Calculated properties

| crystal | system | functional | remark | energy of the transition state less that on the clean surface, both relative to the gas [eV] |
|---|---|---|---|---|
| Mo(CO)6* + O* → Mo(CO)5* + CO2* on Mo(110) predosed to 4.6 O per nm² | 1.75 nm² cell | optB88-vdW//rev-vdW-DF2 | the same calculation in rev-vdW-DF2 missed its lab check on clean surfaces' barriers; the barrier may be too high, as the path starts above the reactants' lowest state; the clean surface's cell may differ in width | 0.92 |
| surface reaction BH_ad → B_ad + H_ad on Ir(211) in the presence of 14.6 preadsorbed F per nm² | 1.09 nm² cell | optB88-vdW//rev-vdW-DF2 | the same calculation in rev-vdW-DF2 missed its lab check on clean surfaces' barriers; the layer has a lower arrangement that the search missed; the layer rearranges into a lower form than its reference; the clean surface's value is doubtful; the top lies below the separated reactants or products | 1.56 |
| H2* + O* → OH* + H* on Ru(0001) (11.8 O/nm² precoverage) | 1.02 nm² cell | RPBE//rev-vdW-DF2 | it binds differently on the clean surface | 1.54 |
| H loss from Si2H6* to give SiH3SiH2* and H* on the Si-terminated (112) facet of tetragonal-phase MoSi2 already carrying 12.1 O adatoms per nm² | 1.24 nm² cell | optB88-vdW//rev-vdW-DF2 | the same calculation in rev-vdW-DF2 missed its lab check on clean surfaces' barriers; the layer has a lower arrangement that the search missed; the surface itself rearranges; may include a further rebuilding of the surface; it binds differently on the clean surface | 0.48 |
| reaction Rh(cod)(Cp)* + O* → Rh(cyclo[CCHCHCHCH])(cod)* + OH* on Rh(111) precovered with 7.6 O per nm² | 1.57 nm² cell, cod: 1,5-cyclooctadiene | r²SCAN+rVV10//rev-vdW-DF2 | the same calculation in rev-vdW-DF2 missed its lab check on clean surfaces' barriers; the layer rearranges into a higher form than its reference, and a lower one may exist; the search may have missed a lower arrangement of the layer; the slab's lower magnetic state isn't used; the clean surface's cell may differ in width | 0.56 |
| reaction AlH3(N(CH3)3)* → AlH2(N(CH3)3)* + H* on Al-terminated θ-CuAl2(001) precovered with 2.2 acac per nm² | 1.83 nm² cell, acac: acetylacetonate | rev-vdW-DF2 | this method missed its lab check on clean surfaces' barriers; the layer has a lower arrangement that the search missed; the barrier may be too high, as the path starts above the reactants' lowest state; the layer rearranges into a higher form than its reference, and a lower one may exist; the clean surface's cell may differ in width | 0.99 |
| the reaction CHCC* → CH* + C2* on Si-terminated CoSi2(111) precovered with 8.1 O per nm² | 1.12 nm² cell | optB88-vdW//rev-vdW-DF2 | the same calculation in rev-vdW-DF2 missed its lab check on clean surfaces' barriers; the layer has a lower arrangement that the search missed; the barrier may be too high, as the path starts above the reactants' lowest state; the surface itself rearranges; counts from the reactant's rearranged layer; the top may be too high, as its layer is in a higher form than the reactant's; the search may have missed a lower arrangement of the layer; may include a further rebuilding of the surface | -0.69 |
| the reaction TiBr4* → TiBr3* + Br* on Si-terminated C54-TiSi2(111) precovered with 8.8 Br per nm² | 1.36 nm² cell | r²SCAN+rVV10//rev-vdW-DF2 | the same calculation in rev-vdW-DF2 missed its lab check on clean surfaces' barriers; the layer has a lower arrangement that the search missed; the barrier may be too high, as the path starts above the reactants' lowest state; the surface itself rearranges; the layer rearranges into a higher form than its reference, and a lower one may exist; the search may have missed a lower arrangement of the layer; may include a further rebuilding of the surface; the layer is metastable; DFT didn't follow the whole path; it binds differently on the clean surface | 3.02 |
| reaction Co(tmeda)Cl* → CoCl* + tmeda* on Co/Si-terminated CoSi(100) precovered with 15.4 Si per nm² | 1.56 nm² cell, tmeda: tetramethylethylenediamine | RPBE//rev-vdW-DF2 | the saddle has no imaginary mode on a rigid slab; the surface itself rearranges; the layer is metastable; a lower path, on which other bonds change too, may exist; DFT didn't follow the whole path; the saddle is mainly another motion than the bond's breaking; it binds differently on the clean surface; the clean surface's cell may differ in width | -0.14 |
| reaction AlH3(N(CH3)3)* → AlH2(N(CH3)3)* + H* on Al/Ni-terminated NiAl(110) precovered with 1.2 acac per nm² | 1.64 nm² cell, acac: acetylacetonate | rev-vdW-DF2 | this method missed its lab check on clean surfaces' barriers; the clean surface's cell may differ in width | 0.02 |